When the (Al_Hf–Ta_Hf) defect complex in ordered Hf0.5Zr0.5O2 [Pc, no. 7] (polar orthorhombic phase, Hf and Zr in alternate (001) planes, charge -1, spin 1/2, about C1 symmetry, nucleus: Ta with 7 O at 1.97 to 2.34 Å, part of the defect and with the most spin) is calculated with DD-PBE0 on HSE06 geometries (remark: transition-metal guests' couplings missed their lab check; the orbital term is left out, and may be large; the isotropic part lacks core polarization), the A_dip(¹⁸¹Ta) (A∥ = A_iso + 2A_dip) is -75.4 MHz.